Simulation summary

[PBEsol+D3(BJ)] GaAl5SbAs5 in Pmm2 (remark: doubtful): hole mass (harmonic mean over directions) = 0.222 m_e